| Formula | Space group | System | Method | ⁶⁹Ga quadrupole coupling constant [MHz] | Voronoi atomic spin population ρ [electrons] |
|---|---|---|---|---|---|
| wurtzite GaN | P63mc | Li dopant on a Ga site neighboring a Si dopant on a Ga site (Li_{Ga}–Si_{Ga}), charge 0, spin 1/2, about Cs symmetry, nucleus: Ga with 4 N at 1.93 to 1.96 Å, 1.94 Å from the atom with the most spin, mean of 2 alike | PBEsol on HSE06 geometries | 13.4 | -0.003 |